First-principles data

[DFT (r2SCAN)] InAs(110)/Pd interface: interface energy = -1.30 J m⁻²
[DFT (r2SCAN)] Ti2AlN on H-terminated diamond(111): interface energy = 0.57 J m⁻²